Computed values

According to r²SCAN, fcc Zr(110) (7.9 Å film) has a work function of 3.13 eV. In experiments on Zr (α, P63/mmc), the work function is 4.05 eV.

At the r²SCAN level, the point defect Ag_Cu in rhombohedral Sc₄IrCu₂Al (R-3m, no. 166) (1 in 8) shows a density of states within about 0.4 eV of the Fermi level of 0.570 states/eV per atom.

According to RPA@r2SCAN, cubic ordered Ta₀.₇₅Nb₀.₂₅B (Pm-3m, no. 221) has an energy of mixing from TaB and NbB in the Fm-3m structure of -6.441 meV/atom.

According to r2SCAN+D4, monoclinic In₂AlF₆(010) (C2/m, no. 12) (7.2 Å film) has a surface energy of 0.34 J/m2.

At the HISS level, monoclinic Sc₂Ge₂Se₅ (Cm, no. 8) shows a computed band gap of 1.63 eV.

At the HSE06 level, monoclinic CuI₂Br(001) (P2₁/m, no. 11) (10.3 Å film) (remark: doubtful: it includes the strain energy of another functional's geometry) shows a surface energy of 0.14 J/m2.

At the optB88-vdW level, the neutral point defect Cᵢ in tetragonal CaMgCu (P4/nmm, no. 129) (48-atom cell, from the pure elements) (remark: doubtful: it includes the strain energy of another functional's geometry) shows a defect formation energy of 1.22 eV.

At the HSE06 level, the point defect Te_P (next to 1 Al and 3 In) in rhombohedral ordered In₀.₂₅Al₀.₇₅P₀.₅As₀.₅ (R3m, no. 160) (1 in 8) shows a computed widest gap near the Fermi level of 1.608 eV and a computed gap between filled and empty levels of 0.000 eV.

According to HSE06, the neutral point defect Oᵢ in tetragonal Fe₃Co (I4/mmm, no. 139) (32-atom cell) has a net spin moment of the cell of 83.32 μB and a largest spin moment on one atom of 3.136 μB.

At the HISS level, monoclinic ordered Cd₀.₂₅Zn₀.₇₅Se₀.₅Te₀.₅(010) (Cm, no. 8) (6.3 Å film) shows an ionization energy of 6.42 eV.

At the r²SCAN level, the neutral point defect Cdᵢ in trigonal MgCdZn₄O₆ (P3, no. 143) (36-atom cell, from the pure elements) (remark: doubtful) shows a defect formation energy of 4.21 eV.

At the r²SCAN level, the point defect S_C (site 1 of 3) in monoclinic Hf₃Zr₂C₃N₂ (Cm, no. 8) (1 in 9) shows a substitution energy of 0.24 eV.